compound	symmetry	case	theory	remark	result
Sr(BrO3)2·H2O	C2/c	holes in the valence band	r²SCAN with spin–orbit coupling	The holes are so heavy that they may hop rather than move in bands, which the calculation assumes	Seebeck coefficient α for a doping density of 1e+18/cm³ at 600 K 821 uV/K; Seebeck coefficient α for a doping density of 1e+19/cm³ at 600 K 623 uV/K; Seebeck coefficient α for a doping density of 1e+20/cm³ at 600 K 424 uV/K; Seebeck coefficient α for a doping density of 1e+21/cm³ at 600 K 225 uV/K
NiPt2Se6 (nickel platinum selenide)	C2/m	conduction electrons	r²SCAN with spin–orbit coupling	The undoped crystal's own electrons and holes change the coefficient by 10 μV/K or more up to 10²⁰ per cm³ at 300 K, up to 10²¹ at 600 K and up to 10²¹ at 900 K, and the second set's often at heavier doping and lower temperature too. Those values hang on the overlap, and on giving electrons and holes the same relaxation time. r2SCAN can close a real gap. HSE06 gives these bands a gap of 0.11 eV	Seebeck coefficient α for a doping density of 1e+18/cm³ at 600 K -72 uV/K; Seebeck coefficient α for a doping density of 1e+19/cm³ at 600 K -74 uV/K; Seebeck coefficient α for a doping density of 1e+20/cm³ at 600 K -88 uV/K; Seebeck coefficient α for a doping density of 1e+21/cm³ at 600 K -97 uV/K
Hg2SnSe4 (mercury tin selenide)	I-4	conduction electrons	HSE06 with spin–orbit coupling	-	Seebeck coefficient α for a doping density of 1e+18/cm³ at 600 K -299 uV/K; Seebeck coefficient α for a doping density of 1e+19/cm³ at 600 K -130 uV/K; Seebeck coefficient α for a doping density of 1e+20/cm³ at 600 K -43 uV/K
ordered Mg0.75Zn0.25O	Cmmm	holes in the valence band	HSE06 with spin–orbit coupling	-	Seebeck coefficient α for a doping density of 1e+18/cm³ at 600 K 914 uV/K; Seebeck coefficient α for a doping density of 1e+19/cm³ at 600 K 716 uV/K; Seebeck coefficient α for a doping density of 1e+20/cm³ at 600 K 518 uV/K; Seebeck coefficient α for a doping density of 1e+21/cm³ at 600 K 318 uV/K
KBiO2 (potassium bismuth oxide)	C2/c	conduction electrons	HSE06 with spin–orbit coupling	-	Seebeck coefficient α for a doping density of 1e+18/cm³ at 600 K -538 uV/K; Seebeck coefficient α for a doping density of 1e+19/cm³ at 600 K -341 uV/K; Seebeck coefficient α for a doping density of 1e+20/cm³ at 600 K -156 uV/K; Seebeck coefficient α for a doping density of 1e+21/cm³ at 600 K -44 uV/K
Ba2PdTiO6	Fm-3m	holes	HSE06 with spin–orbit coupling	-	Seebeck coefficient α for a doping density of 1e+18/cm³ at 600 K 874 uV/K; Seebeck coefficient α for a doping density of 1e+19/cm³ at 600 K 675 uV/K; Seebeck coefficient α for a doping density of 1e+20/cm³ at 600 K 478 uV/K; Seebeck coefficient α for a doping density of 1e+21/cm³ at 600 K 285 uV/K
ordered Hg0.2Cd0.8Se	R3m	holes in the valence band	HSE06 with spin–orbit coupling	-	Seebeck coefficient α for a doping density of 1e+18/cm³ at 600 K 539 uV/K; Seebeck coefficient α for a doping density of 1e+19/cm³ at 600 K 344 uV/K; Seebeck coefficient α for a doping density of 1e+20/cm³ at 600 K 170 uV/K; Seebeck coefficient α for a doping density of 1e+21/cm³ at 600 K 71 uV/K
C12H2AgBr2N4	P-1	holes in the valence band	r²SCAN with spin–orbit coupling	The undoped crystal's own electrons and holes change the coefficient by 10 μV/K or more up to 10¹⁸ per cm³ at 300 K, up to 10²⁰ at 600 K and up to 10²⁰ at 900 K, and the second set's often at heavier doping and lower temperature too. Those values hang on the gap, and on giving electrons and holes the same relaxation time. r2SCAN usually makes a gap too narrow. HSE06 gives these bands a gap of 0.55 eV	Seebeck coefficient α for a doping density of 1e+18/cm³ at 600 K 66 uV/K; Seebeck coefficient α for a doping density of 1e+19/cm³ at 600 K 129 uV/K; Seebeck coefficient α for a doping density of 1e+20/cm³ at 600 K 267 uV/K; Seebeck coefficient α for a doping density of 1e+21/cm³ at 600 K 88 uV/K
rock-salt LaSb	-	conduction electrons	HSE06 with spin–orbit coupling	-	Seebeck coefficient α for a doping density of 1e+18/cm³ at 600 K -20 uV/K; Seebeck coefficient α for a doping density of 1e+19/cm³ at 600 K -21 uV/K; Seebeck coefficient α for a doping density of 1e+20/cm³ at 600 K -25 uV/K; Seebeck coefficient α for a doping density of 1e+21/cm³ at 600 K -33 uV/K
ordered Sr0.75Ca0.25O	Cmmm	holes in the valence band	r²SCAN with spin–orbit coupling	-	Seebeck coefficient α for a doping density of 1e+18/cm³ at 600 K 828 uV/K; Seebeck coefficient α for a doping density of 1e+19/cm³ at 600 K 629 uV/K; Seebeck coefficient α for a doping density of 1e+20/cm³ at 600 K 433 uV/K; Seebeck coefficient α for a doping density of 1e+21/cm³ at 600 K 246 uV/K
zinc-blende GaP	F-43m	holes	HSE06 with spin–orbit coupling	-	Seebeck coefficient α for a doping density of 1e+18/cm³ at 600 K 616 uV/K; Seebeck coefficient α for a doping density of 1e+19/cm³ at 600 K 419 uV/K; Seebeck coefficient α for a doping density of 1e+20/cm³ at 600 K 231 uV/K; Seebeck coefficient α for a doping density of 1e+21/cm³ at 600 K 80 uV/K
Ba2CaUO6 (barium calcium uranium oxide)	P2_1/c	holes in the valence band	HSE06 with spin–orbit coupling	-	Seebeck coefficient α for a doping density of 1e+18/cm³ at 600 K 788 uV/K; Seebeck coefficient α for a doping density of 1e+19/cm³ at 600 K 590 uV/K; Seebeck coefficient α for a doping density of 1e+20/cm³ at 600 K 391 uV/K; Seebeck coefficient α for a doping density of 1e+21/cm³ at 600 K 189 uV/K
NaHgPO4	Cmcm	holes in the valence band	r²SCAN with spin–orbit coupling	-	Seebeck coefficient α for a doping density of 1e+18/cm³ at 600 K 808 uV/K; Seebeck coefficient α for a doping density of 1e+19/cm³ at 600 K 610 uV/K; Seebeck coefficient α for a doping density of 1e+20/cm³ at 600 K 412 uV/K; Seebeck coefficient α for a doping density of 1e+21/cm³ at 600 K 221 uV/K
r-BN	R3m	holes in the valence band	r²SCAN with spin–orbit coupling	-	Seebeck coefficient α for a doping density of 1e+18/cm³ at 600 K 761 uV/K; Seebeck coefficient α for a doping density of 1e+19/cm³ at 600 K 562 uV/K; Seebeck coefficient α for a doping density of 1e+20/cm³ at 600 K 364 uV/K; Seebeck coefficient α for a doping density of 1e+21/cm³ at 600 K 168 uV/K
Hf2TiNi4Sb4	I-42m	electrons	HSE06 with spin–orbit coupling	-	Seebeck coefficient α for a doping density of 1e+18/cm³ at 600 K -623 uV/K; Seebeck coefficient α for a doping density of 1e+19/cm³ at 600 K -447 uV/K; Seebeck coefficient α for a doping density of 1e+20/cm³ at 600 K -255 uV/K; Seebeck coefficient α for a doping density of 1e+21/cm³ at 600 K -102 uV/K
SbP3O9	Cc	conduction electrons	HSE06 with spin–orbit coupling	-	Seebeck coefficient α for a doping density of 1e+18/cm³ at 600 K -683 uV/K; Seebeck coefficient α for a doping density of 1e+19/cm³ at 600 K -485 uV/K; Seebeck coefficient α for a doping density of 1e+20/cm³ at 600 K -290 uV/K; Seebeck coefficient α for a doping density of 1e+21/cm³ at 600 K -106 uV/K